1. Cu2TeI6 [R-3]: PET-MAD-S 1.6+D3(BJ) (machine-learned potential) shear modulus (VRH average) 9.08 GPa, VRH-averaged elastic modulus E 23.15 GPa, single-crystal elastic constant C11 41.75 GPa, single-crystal elastic constant C12 17.73 GPa, single-crystal elastic constant C13 6.23 GPa, single-crystal elastic constant C33 22.21 GPa
2. Ti4NbC4 [I4/m]: GFN1-xTB (tight binding) shear modulus (VRH average) 123.2 GPa, VRH-averaged elastic modulus E 314.3 GPa, single-crystal elastic constant C11 424.3 GPa, single-crystal elastic constant C12 138.1 GPa, single-crystal elastic constant C13 134.2 GPa, single-crystal elastic constant C33 435.5 GPa
3. Mo3ZrC2N2 [#47]: PBEsol DOS near EF (about ±0.2 eV) 0.645 states/eV per atom
4. PNO [#9], (001) in-plane biaxial strain of -1.5%: r2SCAN cell volume per atom 12 Å^3/atom
5. Al2PdV [#123]: PET-MAD-S 1.6 (machine-learned potential) B0 148 GPa
6. Zr2Ag2GaAl [P-6m2]: HSE06 DOS near EF (about ±0.2 eV) 0.677 states/eV per atom
7. CdMgSe2 [#123]: HSE06 formation energy per atom -1.0 eV per atom
8. AsGaO2S [#99]: HSE06 density 4.910 g/cm^3, average nearest-neighbor distance 2.045 Å, unit-cell parameter a 3.590 Å, c-axis lattice parameter 5.477 Å, mean distance between the arsenic site and the 4 closest atoms 2.125 Å
9. Al2GaP3 [#71]: LDA formation energy per atom -0.3 eV per atom
10. Ag4S3O3 [#1], (100) in-plane biaxial strain of -2%: r2SCAN cell volume per atom 17 Å^3/atom
11. BiCdSrF [#129], under uniaxial strain of +2% in the [110] direction: PBEsol+D3(BJ) calculated E_gap 0.2 eV
12. Cu2GeSe2Te [#44]: LDA formation energy per atom -0.2 eV per atom